First-principles data

When a polar o-phase (Pca21) HfO2 (111) film with 5 layers of metal ions and vacuum on both sides (polar c axis, 1 × (3 O → 2 N) per 45 Å² cell on each surface) is calculated with r²SCAN+rVV10 (remark: not checked against measurements), the polar displacement in the film's middle as a share of the bulk's (along the bulk's direction) is 70 %, the polar displacement of the cations relative to the anions in the film's middle (in-plane magnitude) is 0.209 Å and the polar displacement of the cations relative to the anions in the film's middle (toward the positive face) is 0.056 Å.
We ran CCSD(T)//ωB97X-D3(BJ) on the gas-phase dissociative ionization e⁻ + Co(allyl)(CO) → Co(CO) + allyl⁺ + 2 e⁻ (remark: not checked against measurements) and found that its thermochemical threshold energy at 0 K is 10.94 eV.
We ran transition-state theory on r²SCAN+rVV10 on the reaction Si-C + NH3 → Si-NH2 + H-C of one molecule with one Si-C bond in hydrogenated a-SiC containing 42 atom % H (Si40C44H60 supercell) (at one 1.91 Å bond picked for a low transition state and for a low product, with the attacked Si bonded to 1 H and 3 C, and the leaving C to 1 H and 3 Si at angles of 101°, 103° and 131° to the bond) (remark: not checked against measurements; the glass is a bond-switching model; may be several orders of magnitude too high; no tunnelling or back reaction) and found that its log10 of the rate constant in s⁻¹ (once the molecule is beside the bond, 25 °C) is -3.7 and its log10 of the rate per bond in s⁻¹ (in equilibrium with the gas at 1 bar, 25 °C) is -12.9.
When the reaction Si2H6* → SiH3SiH2* + H* on Ru(0001) precovered with 5.9 O per nm² (1.02 nm² cell) is calculated with harmonic transition-state theory on optB88-vdW//rev-vdW-DF2 (remark: the same calculation in rev-vdW-DF2 missed its lab check on clean surfaces' barriers; an adsorbate has partly split), the log10 of the backward rate constant in s⁻¹ (300 °C, per site at unit coverages) is 12.9.
We ran a mean-field microkinetic model on RPBE//rev-vdW-DF2 (worse than guessing on published processes) on thermal ALD of Al3Sc on Al/Sc-terminated Al3Sc(111) from ScCl3, then AlH3(N(CH3)3) (doses: 10 Pa for 2 s then 100 Pa for 10 s, with 5 s purges) (remark: this model missed its lab check; some by-products' volatility is assumed; saturation is unsure, as dense layers rebuild the surface; the cycles deposit an excess of the co-reactant's metal; the co-reactant alone keeps depositing its own metal) and found that its net Al growth per cycle (100 °C) is 19000 atoms/nm², its net Sc growth per cycle (100 °C) is 0.00 atoms/nm², its net Al growth per cycle (200 °C) is 1.1e+06 atoms/nm², its net Sc growth per cycle (200 °C) is 0.043 atoms/nm², its net Al growth per cycle (300 °C) is 7.8e+06 atoms/nm² and its net Sc growth per cycle (300 °C) is 0.096 atoms/nm².
When an O atom (bonded to 2 Ga; 3.90 Å from the defect) at an O vacancy holding one H (charge -1; as H on metal; the missing O was bonded to 3 Ga; nearest metals Ga at 1.7 Å, Ga at 1.8 Å, Ga at 2.5 Å, Ga at 3.0 Å and Ga at 3.7 Å) in amorphous Ga2O3 is calculated with DFT (r2SCAN) (remark: such values missed their lab check; a learned potential made the glass; metals trap two of the electrons, and in HSE06 such forms are almost never as stable as charge +1; the sign means little, as η is near 1), the quadrupole coupling C_Q of ¹⁷O is -5.00 MHz and the field-gradient asymmetry η is 0.91.
When the gas-phase reaction AlH2(CH3) → AlH + CH4 is calculated with PBE0-D3(BJ) (remark: not checked against measurements), the reaction enthalpy at 298 K is 115.6 kJ/mol and the reaction entropy at 298 K and 1 bar is 99 J/(mol K).
When interstitial hydrogen in amorphous indium gallium zinc oxide (In:Ga:Zn = 2:1:2) (Δμ = 0 relative to ½H2, E_F = CBM, sample 7 with 161 atoms) is calculated with DFT (r2SCAN) (remark: a learned potential made the glass; not checked against measurements), the formation energy at the most stable site (charge +1) is -1.46 eV and the formation energy at the most stable site (charge -1, counting only the hydride at -1) is 0.93 eV.
When an O atom (bonded to 4 In at 2.14 to 2.32 Å) in amorphous In-Ga-Zn-O (In:Ga:Zn = 10:1:1) (melt-quench model no. 2, without defects) is calculated with DFT (r2SCAN) (remark: such values missed their lab check; a learned potential made the glass), the quadrupole coupling C_Q of ¹⁷O is 2.40 MHz and the field-gradient asymmetry η is 0.59.
We ran rev-vdW-DF2 on Si-terminated NbSi2(10-12) with subsurface interstitial C (areal carbon concentration 1.0 nm⁻², lowest-energy configuration with the atom in the first 2.15 Å below the surface) (remark: a host atom moved far off its site) and found that its vibrational frequency of C in the fixed host (lowest of three modes) is 367 cm⁻¹, its vibrational frequency of C in the fixed host (middle of three modes) is 563 cm⁻¹ and its vibrational frequency of C in the fixed host (highest of three modes) is 625 cm⁻¹.
We ran r²SCAN+rVV10 on rescaled r²SCAN geometries on H trapped at a vacancy of Al in AuAl2 (Fm-3m, #225) (1 Au and 1 Al around the H atom, energy to form the vacancy counted, H2 gas as the H source, removed Al placed in a pure Al reservoir) (remark: not checked against measurements) and found that its solution energy (without zero-point energy) is 2.28 eV and its solution energy (with zero-point energy from r2SCAN) is 2.30 eV.
When the gas-phase dissociative ionization e⁻ + PMe2(SMe) → PMe(SMe) + CH3⁺ + 2 e⁻ is calculated with CCSD(T)//ωB97X-D3(BJ) (remark: not checked against measurements), the thermochemical threshold energy at 0 K is 12.69 eV.